{"formula": "SnPtTeSSe2", "case": "2D sheet", "xc": "optB88-vdW", "remark": "doubtful", "conduction band minimum below the vacuum level [eV]": 4.46}